DFT results

- NaBaIrH6 (F-43m, #216): DFT-HSE06 calculated widest gap near the Fermi level 4.461 eV, calculated gap between filled and empty levels 4.461 eV
- SrBi2O6 (P-31m, #162), Co(Bi) center, 1 in 6: DD-r2SCANH calculated widest gap near the Fermi level 3.410 eV, calculated gap between filled and empty levels 3.410 eV, net spin moment of the cell 2 μB, largest spin moment on one atom 1.969 μB [experiment: undoped SrBi2O6 (P-31m): optical gap 1.93 eV (diffuse reflectance)]
- CaZrTi2O7 (C2, #5): DFT-HSE06 calculated widest gap near the Fermi level 5.478 eV, calculated gap between filled and empty levels 5.478 eV
- rhombohedral bismuth ferrite, Te(Bi) center, 1 in 6: DFT-HSE06 calculated widest gap near the Fermi level 1.220 eV, calculated gap between filled and empty levels 0.758 eV, net spin moment of the cell 1 μB, largest spin moment on one atom 4.120 μB